Calculated properties

Q: What does BEEF-vdW give for trigonal ditungsten carbide (P3̄1m)?
A: The calculated E_gap is 0.00 eV.
Experimentally, W2C (orthorhombic, Pbcn) has a band gap of 0 eV (metallic, no gap).

Q: What does GGA-PBEsol give for a (010)-oriented monoclinic Ta₂W₂C₃Si surface (C2/m) (6.1 Å film)?
A: The calculated E_gap is 0.00 eV.